{"compound": "Cu2Hg3S4", "space_group": "C2/c", "method": "the study of doping limits (r²SCAN, against HSE06's band edges)", "n-type Fermi-level pinning position below the conduction band edge [eV]": 0.13, "p-type pinning energy relative to the VBM [eV]": 0.06, "minimum of the electron and hole doping limits [eV]": 0.06}
{"compound": "In2AlN3", "space_group": "Cmc2_1", "method": "the study of doping limits (r²SCAN+rVV10, against HSE06's band edges)", "n-type Fermi-level pinning position below the conduction band edge [eV]": -1.80, "p-type pinning energy relative to the VBM [eV]": 0.24}
{"compound": "ZnGaON", "space_group": "Pmc2_1", "method": "the study of doping limits (r²SCAN, against HSE06's band edges)", "n-type Fermi-level pinning position below the conduction band edge [eV]": -0.38, "p-type pinning energy relative to the VBM [eV]": 1.55, "minimum of the electron and hole doping limits [eV]": -0.38}
{"compound": "MgSb2O6", "space_group": "P42/mnm", "method": "the study of doping limits (r²SCAN, against HSE06's band edges)", "n-type Fermi-level pinning position below the conduction band edge [eV]": -1.109, "p-type pinning energy relative to the VBM [eV]": 1.16}
{"compound": "CuZn2GaTe4", "space_group": "I-42m", "method": "the study of doping limits (r²SCAN, against HSE06's band edges)", "n-type Fermi-level pinning position below the conduction band edge [eV]": 0.82, "p-type pinning energy relative to the VBM [eV]": 0.08, "larger of the n-type and p-type doping limits [eV]": 0.82}
{"compound": "Y4Ga2O9", "space_group": "P2_1/c", "method": "the study of doping limits (r²SCAN, against HSE06's band edges)", "n-type Fermi-level pinning position below the conduction band edge [eV]": 1.13, "p-type pinning energy relative to the VBM [eV]": 1.28}
{"compound": "orthorhombic perovskite neodymium scandium oxide", "method": "the study of doping limits (r²SCAN, against HSE06's band edges)", "n-type Fermi-level pinning position below the conduction band edge [eV]": 0.60, "p-type pinning energy relative to the VBM [eV]": 0.73}
{"compound": "Cs2Zn3S4", "space_group": "Ibam", "method": "the study of doping limits (r²SCAN, against HSE06's band edges)", "n-type Fermi-level pinning position below the conduction band edge [eV]": 0.87, "p-type pinning energy relative to the VBM [eV]": 0.62}
{"compound": "RbCuO2", "space_group": "Cmcm", "method": "the study of doping limits (r²SCAN, against HSE06's band edges)", "n-type Fermi-level pinning position below the conduction band edge [eV]": -0.82, "p-type pinning energy relative to the VBM [eV]": 1.14}
{"compound": "Zn2Ge2AsP3", "space_group": "C2", "method": "the study of doping limits (r²SCAN, against HSE06's band edges)", "n-type Fermi-level pinning position below the conduction band edge [eV]": 0.48, "p-type pinning energy relative to the VBM [eV]": -0.20, "minimum of the electron and hole doping limits [eV]": -0.20}
{"compound": "zircon-type PbThV2O8", "space_group": "I-4m2", "method": "the study of doping limits (r²SCAN, against HSE06's band edges)", "n-type Fermi-level pinning position below the conduction band edge [eV]": 0.70, "p-type pinning energy relative to the VBM [eV]": 1.59}
{"compound": "Rb2ZnSnSe4", "space_group": "I-42m", "method": "the study of doping limits (r²SCAN, against HSE06's band edges)", "n-type Fermi-level pinning position below the conduction band edge [eV]": 1.05}
{"compound": "chalcopyrite BeSiAs2", "space_group": "I-42d", "method": "the study of doping limits (r²SCAN, against HSE06's band edges)", "n-type Fermi-level pinning position below the conduction band edge [eV]": 0.17, "p-type pinning energy relative to the VBM [eV]": -0.37, "minimum of the electron and hole doping limits [eV]": -0.37}
{"compound": "Ba2SeO5", "space_group": "I4mm", "method": "the study of doping limits (r²SCAN+rVV10, against HSE06's band edges)", "n-type Fermi-level pinning position below the conduction band edge [eV]": 1.52}
{"compound": "Tl2CdBr8", "space_group": "C2/m", "method": "the study of doping limits (r²SCAN+rVV10, against HSE06's band edges)", "n-type Fermi-level pinning position below the conduction band edge [eV]": 0.15, "p-type pinning energy relative to the VBM [eV]": 1.10}
{"compound": "ordered MgTe0.2Se0.8", "space_group": "I-4m2", "method": "the study of doping limits (r²SCAN, against HSE06's band edges)", "n-type Fermi-level pinning position below the conduction band edge [eV]": -0.643, "p-type pinning energy relative to the VBM [eV]": 0.06}